wet-etch step in which aqueous OH⁻ and N(CH3)4⁺ together break the Si-N bond of the SiCN model Si(CH3)(NH2)2-NHSiH3, 3 further explicit waters, etchant at 1 mol/L, its parts already together, an alternative to the lowest path found, associative path by ωB97M-V/SMD//B3LYP-D4 (remark: this method missed its lab check; ωB97M-V's Si-N barriers are far below those from measured etch rates) → Gibbs energy barrier at 25 °C (largest rise from the reactants or any minimum reached first) 88.7 kJ/mol